{"compound": "KTlF4 (potassium thallium fluoride)", "space_group": "P31", "method": "DFT (r2SCAN)", "in-plane electron effective mass m*_ab [mₑ]": 0.59, "electron mass parallel to the c-axis [mₑ]": 0.58}
{"compound": "Sr3CoNbO7", "space_group": "Cm", "method": "r2SCAN+U", "electron mass parallel to the c-axis [mₑ]": 0.31, "effective mass of electrons along the crystallographic b axis [mₑ]": 0.32}